Crystal  Case  Theory  Remark  ΔE_HOMO relative to the polar Pca2_1 film, aligned at the anions [eV]  CBO with respect to the polar Pca21 film, aligned at the anions [eV]
antipolar Pbca phase of HfO2 with Ba substituted on 6.25% of the cation sites and 3.12% of the O sites vacant for charge compensation  εxx = εyy = -2% referred to the polar phase's (001) plane, this phase's own lowest-energy orientation, one SQS realization, Hf30Ba2O62  HSE06 on r2SCAN+rVV10 geometries  not checked against measurements  -0.20  0.03
Pbcn Hf0.5Zr0.5O2  εxx = εyy = +2% referred to the polar phase's (101) plane, this phase's own lowest-energy orientation, one SQS realization, Hf16Zr16O64  HSE06 on r2SCAN+rVV10 geometries  not checked against measurements  -0.39  0.39
tetragonal (P42/nmc) Hf0.5Zr0.5O2 with Sr on 6.25% of the cation sites and compensating vacancies on 3.12% of the O sites  clamped to the polar phase's (111) plane at +2% biaxial strain, in its own lowest orientation, one quasi-random Hf15Zr15Sr2O62 cell  HSE06 on r2SCAN+rVV10 geometries  not checked against measurements; the tetragonal cell is distorted, and is tetragonal only on average  0.03  0.30